Calculated properties

crystal  symmetry  case  theory  remark  result
diamond-cubic Ge  Fd-3m  Sn on Ge's site next to interstitial F, at the measured lattice, charge +1, C1 but nearly Cs symmetry, local vibrational mode: the highest of 2, an asymmetric Ge-F-Sn stretch  r2SCAN meta-GGA  -  proportion of the vibrational mode's kinetic energy localised on the fluorine of the defect 0.92; squared amplitude of the normalized mass-weighted eigenvector on a Ge atom 1.89 Å from the defect F 0.06; angle between ⟨111⟩ and the displacement of the defect F atom 4 deg
wurtzite GaN  P63mc  In on Ga's site next to Si on Ga's site, charge +1, C1 symmetry, local vibrational mode: the 7th highest of 7, in a phonon gap  r2SCAN meta-GGA  -  proportion of the vibrational mode's kinetic energy localised on the silicon of the defect 0.41; fraction of the mode's kinetic energy on one N atom 1.79 Å from the defect Si atom 0.12; fraction of the mode's kinetic energy on one N atom 1.77 Å from the defect Si atom 0.06; fraction of the mode's kinetic energy on one N atom 1.78 Å from the defect Si atom 0.06; fraction of the mode's kinetic energy on one N atom 1.76 Å from the defect Si atom 0.05; angle between the c axis and the displacement of the defect Si atom 5 deg
AlN  -  point defect C_{Al}, charge +2, Cs symmetry, local vibrational mode: the 3rd highest of 3, mostly of atoms other than the defect's C  r2SCAN meta-GGA  may lie within the host's longitudinal optical band  fraction of the mode's kinetic energy on an N atom 1.42 Å from the defect's C (largest fraction among 3 such atoms) 0.32; proportion of the vibrational mode's kinetic energy carried by an N neighbour 1.42 Å away from the C of the defect (2nd greatest share of 3 such neighbours) 0.31; fractional contribution to the mode's kinetic energy from the 3rd largest contributor of 3 nitrogen atoms 1.42 Å from the defect's carbon 0.31
MgO  -  (N_{O}–Ti_{Mg}) defect complex, charge 0, C4v symmetry, local vibrational mode: the only one, mainly a stretch of Ti-N  r2SCAN meta-GGA  -  proportion of the vibrational mode's kinetic energy localised on the nitrogen of the defect 0.73; squared amplitude of the normalized mass-weighted eigenvector on a Ti atom 1.89 Å from the defect N 0.09; angle between ⟨100⟩ and the displacement of the defect N atom 0 deg
ZnO  -  (Na_{Zn}–S_{O}) defect complex, charge +3, C1 but nearly Cs symmetry, local vibrational mode: the highest of 6 found about its light atoms  r2SCAN meta-GGA  further local modes may be missing  fraction of the mode's kinetic energy on an O atom 1.63 Å from the defect's S (larger fraction of 2 such atoms) 0.38; proportion of the vibrational mode's kinetic energy localised on the sulfur of the defect 0.31; fraction of the mode's kinetic energy on an O atom 1.63 Å from the defect's S (smaller fraction of 2 such atoms) 0.30; angle between the c axis and the displacement of the defect S atom 87 deg
c-BAs  -  point defect H_{i}, charge +1, Cs symmetry, local vibrational mode: the 3rd highest of 3, in a phonon gap  r2SCAN meta-GGA  less sure, as it changed much with one k-point  squared amplitude of the normalized mass-weighted eigenvector on a B atom 1.26 Å from the defect H 0.50; proportion of the vibrational mode's kinetic energy localised on the hydrogen of the defect 0.21; squared amplitude of the normalized mass-weighted eigenvector on a nearby As atom (larger value of 2 such atoms) 0.09; mode kinetic energy fraction on the smaller contributor of 2 nearby As atoms 0.09; fraction of the mode's kinetic energy on one As atom 1.60 Å from the defect H atom 0.02; angle between ⟨111⟩ and the displacement of the defect H atom 26 deg
GaAs  -  (Mg_{Ga}–Si_{Ga}) defect complex, charge 0, Cs symmetry, local vibrational mode: the 6th highest of 6, mainly a stretch of As-Mg  r2SCAN meta-GGA  -  proportion of the vibrational mode's kinetic energy localised on the magnesium of the defect 0.73; fraction of the mode's kinetic energy on one As atom 2.35 Å from the defect Si atom 0.16; fraction of the mode's kinetic energy on one As atom 2.53 Å from the defect Mg atom 0.02; fraction of the mode's kinetic energy on an As atom 2.52 Å from the defect's Mg (larger fraction of 2 such atoms) 0.02; fraction of the mode's kinetic energy on an As atom 2.52 Å from the defect's Mg (smaller fraction of 2 such atoms) 0.02; angle between ⟨111⟩ and the displacement of the defect Mg atom 2 deg
AlAs  -  (Si_{Al}–Si_{Al}) defect complex, charge 0, Cs symmetry, local vibrational mode: the 5th highest of 6 found about its light atoms, mostly of atoms other than the defect's Si and Si, in a phonon gap  r2SCAN meta-GGA  the defect has a further local mode, which wasn't calculated  fraction of the mode's kinetic energy on one Al atom 2.92 Å from the defect Si atom 0.51; squared amplitude of the normalized mass-weighted eigenvector on a nearby As atom (larger value of 2 such atoms) 0.15; fraction of the mode's kinetic energy on one Al atom 2.96 Å from the defect Si atom 0.09; fraction of the mode's kinetic energy on one Al atom 2.98 Å from the defect Si atom 0.03; mode kinetic energy fraction on the smaller contributor of 2 nearby As atoms 0.03; fraction of the mode's kinetic energy on one As atom 2.40 Å from the defect Si atom 0.02
ZnTe  -  (Al_{Zn}–Al_{Zn}) defect complex, charge 0, Cs symmetry, local vibrational mode: the highest of 5, shared by the defect's Al and Al  r2SCAN meta-GGA  -  modal KE fraction on the other defect Al 0.58; fractional contribution of one of the defect's two aluminum atoms to the kinetic energy of the mode 0.39; vibration angle from a ⟨111⟩ direction for the other defect Al atom 15 deg
zinc-blende GaSb  F-43m  interstitial H next to interstitial H, charge 0, C1 but nearly Cs symmetry, local vibrational mode: the 3rd highest of 4, mainly a rattling of the whole H2 molecule  r2SCAN meta-GGA  -  modal KE fraction on the other defect H 0.58; fractional contribution of one of the defect's two hydrogen atoms to the kinetic energy of the mode 0.41; vibration angle from a ⟨110⟩ direction for the other defect H atom 6 deg
InP  -  (P_{In}–Se_{P}) defect complex, charge +1, C3v symmetry, local vibrational mode: the 3rd highest of 5, mostly of atoms other than the defect's P, 2-fold degenerate, in a phonon gap  r2SCAN meta-GGA  -  weight in the mode's kinetic energy distribution (KED) of a single P at 2.27 Å from the defect P, highest of 3 such atoms 0.20; fraction of the mode's kinetic energy on one P atom 2.27 Å from the defect P (2nd largest among 3 such atoms) 0.18; KE_atom/KE_mode for P at 2.27 Å from the defect P (rank 3 of 3 such atoms, largest share first) 0.18; squared amplitude of the normalised mass-weighted eigenvector on a nearby P atom (highest value among 4 such atoms) 0.06; fraction of the mode's kinetic energy on a nearby P atom (2nd largest contribution among 4 such atoms) 0.04; mode kinetic energy fraction on the 3rd-largest contributor of 4 nearby P atoms 0.04
α-quartz GeO2  P3121, trigonal  (N_{O}–P_{Ge}) defect complex, charge 0, C1 symmetry, local vibrational mode: the 2nd highest of 7  r2SCAN meta-GGA  may lie within the host's longitudinal optical band  fraction of the mode's kinetic energy on an O atom 1.58 Å from the defect's P (largest fraction among 3 such atoms) 0.38; proportion of the vibrational mode's kinetic energy carried by an O neighbour 1.58 Å away from the P of the defect (2nd greatest share of 3 such neighbours) 0.31; proportion of the vibrational mode's kinetic energy localised on the phosphorus of the defect 0.10; fractional contribution to the mode's kinetic energy from the 3rd largest contributor of 3 oxygen atoms 1.58 Å from the defect's phosphorus 0.06; proportion of the vibrational mode's kinetic energy localised on the nitrogen of the defect 0.03